First-principles data

r2SCAN+rVV10 gives K2B2Se7 in No. 15 (temp. 300 K) a frequency below which heat is carried (50%) of 25 cm-1 and a frequency below which heat is carried (90%) of 90 cm-1.
r2SCAN+rVV10 gives BaYCuSe3 in No. 63 (temp. 600 K) a frequency below which heat is carried (50%) of 44 cm-1 and a frequency below which heat is carried (90%) of 128 cm-1.
r²SCAN gives K3Ta3O6(BO3)2 in No. 189 (temp. 300 K) a frequency below which heat is carried (50%) of 80 cm-1 and a frequency below which heat is carried (90%) of 414 cm-1.
r²SCAN gives RbY3F10 in No. 225 (temp. 300 K) a frequency below which heat is carried (50%) of 55 cm-1 and a frequency below which heat is carried (90%) of 175 cm-1.